formula  space group  system  theory  result
Au4Ga3RhO8  P63/mmc  -  r2SCAN meta-GGA  B0 180 GPa
tetragonal Sr₆PbFe₄O₁₀Br₄Cl₂  P4̄m2  (1 0 0)-oriented surface  r²SCAN+U  surface formation energy 0.74 J m⁻²